HSE06+D3(BJ) gives an O dangling bond (backed by two Hf) near the interface of amorphous HfO2 on monolayer WSe2 (1.1 Å into the amorphous HfO2 from interface 1) (remark: one site in one model; shallow levels aren't counted; a metastable neutral radical may be missing) an energetically favoured defect charge q throughout the energy gap of single-layer WSe2 of -1 e.
r2SCAN+rVV10 gives a dangling bond on twofold Al-coordinated O with H added near the interface between amorphous Al2O3 and a WSe2 monolayer (z = 1.5 Å into amorphous Al2O3, with z = 0 at interface 1) (remark: one site in one model; shallow levels aren't counted; a lower structure may be missing) an energetically favoured defect charge q throughout the energy gap of single-layer WSe2 of 0.00 e.